Crystal & Symmetry & Case & Functional & Result \\
\hline
BLiO$_4$Si & No. 7 & - & r²SCAN & electronic permittivity by r2SCAN 2.60 \\
barium beryllium silicide BaBeSi & No. 194 & (10$\bar{1}$3) surface plane & r²SCAN+rVV10 & surface energy 0.97 J/m² \\
Na2HfI6 & R-3 & - & HSE06 & calculated least direct gap 3.13 eV \\
aluminum actinium oxide AlAcO$_3$ & No. 221 & (211) surface plane, same facet, different termination & r²SCAN & surface energy 2.77 J/m² \\
scandium ruthenium germanide ScRuGe & No. 189 & - & r²SCAN & density 7.51 g/cm³; cohesive energy 5.58 eV/atom; states at Fermi level 0.276 per eV per atom \\
intermetallic LaNi$_2$Bi$_2$ & No. 129 & - & r²SCAN & formation energy -0.43 eV per atom \\
niobium vanadium oxide NbVO$_5$ & No. 14 & - & HSE06 & calculated band gap 3.51 eV \\
intermetallic NaLaPd$_2$ & No. 225 & (110) surface plane & r²SCAN & surface energy 0.64 J/m² \\